Simulation summary

PET-OMAD-S (machine-learned potential) run on orthorhombic AuCdGe8 [Cmmm, orthorhombic] finished: energy of formation = 0.15 eV per atom
LDA run on GaY3N4 [P3m1] (remark: doubtful: it relaxed to a cell whose proportions differ from the given one's by over 8%) finished: energy of formation = -1.46 eV per atom
PBE run on orthorhombic Ho11Mn4Pb9 [Cmmm, orthorhombic] finished: energy of formation = -0.24 eV per atom
r2SCAN+rVV10 run on Y2Bi2SbCl [P3m1] finished: energy of formation = -0.70 eV per atom
PET-MAD-S 1.6 (machine-learned potential) run on Si4Ge3Sn [R3m] finished: energy of formation = 0.07 eV per atom
PBE run on tetragonal Sr3Zr3In2N2 [P-4m2, tetragonal] (remark: doubtful: it includes the strain energy of another functional's geometry) finished: energy of formation = -0.50 eV per atom
rev-vdW-DF2 run on InSn [Cmme] finished: energy of formation = 0.02 eV per atom
PBEsol run on 2H-carborundum, started as wurtzite finished: energy of formation = -0.27 eV per atom [observed: SiC (cubic, beta, F-43m): formation enthalpy = -65.3 kJ/mol, or -0.338 eV/atom (298.15 K)]
PET-OMat-S (machine-learned potential) run on monoclinic ordered In0.5Ga0.25Al0.25Sb [Cm, monoclinic] finished: energy of formation = -0.11 eV per atom
PET-OMat-S (machine-learned potential) run on Mn4SeTe3 [P-6m2] (remark: not the ground state) finished: energy of formation = -0.17 eV per atom
PET-OMAD-S (machine-learned potential) run on monoclinic YSc3GaN5 [Cm, monoclinic] finished: energy of formation = -1.60 eV per atom
PET-OMat-S (machine-learned potential) run on Pb11Si [P1] finished: energy of formation = 0.10 eV per atom
PBE+U run on Gd3Os2Ge3 [Cmcm] finished: energy of formation = -0.58 eV per atom
PBE+U run on tetragonal Sr5Co2RuO10 [I4/mmm, tetragonal] finished: energy of formation = -2.25 eV per atom
PBEsol run on orthorhombic TiTaSi [Ima2, orthorhombic] finished: energy of formation = -0.69 eV per atom
PBE run on trigonal CuFeOTe [P3m1, trigonal] (remark: not the ground state) finished: energy of formation = -0.26 eV per atom